Simulation summary

HSE gives In3Al4P4As3 (#160) (1 GPa) a calculated band gap of 1.51 eV.
DD-r2SCANH+SOC gives GaNbO4 (C2/m) (+3% biaxial strain in the (010) plane) a calculated band gap of 6.25 eV.